dissociation of adsorbed HCOOH into adsorbed HCOO and H on Ru(0001) with 1.3 preadsorbed ethylbenzene molecules per nm², 1.59 nm² cell, PhEt: ethylbenzene by optB88-vdW//rev-vdW-DF2 (remark: the same calculation in rev-vdW-DF2 missed its lab check on clean surfaces' barriers; the clean surface's cell may differ in width) → ETS(covered) − ETS(clean), both relative to the gas phase -0.03 eV
the reaction N2H4* → NH2NH* + H* on Mo(110) precovered with 1.1 PhEt per nm², 1.75 nm² cell, PhEt: ethylbenzene by r2SCAN+rVV10//rev-vdW-DF2 (remark: the same calculation in rev-vdW-DF2 missed its lab check on clean surfaces' barriers; the clean surface's cell may differ in width) → ETS(covered) − ETS(clean), both relative to the gas phase 0.13 eV